GGA-PBE run on Ga2AlP3 in No. 156 finished: calculated widest gap near the Fermi level = 1.482 eV, calculated gap between filled and empty levels = 1.482 eV
r2SCAN meta-GGA run on Sn3Ge2SiN8 in Imm2 finished: calculated widest gap near the Fermi level = 1.365 eV, calculated gap between filled and empty levels = 1.365 eV